Computed values

- diffusion of the interstitial H along the Σ5 (310)[001] symmetric tilt grain boundary in diamond-cubic Si, with charge 0: PBEsol (remark: not checked against measurements) E_seg vs. the same defect in bulk Si (negative = bound) -0.41 eV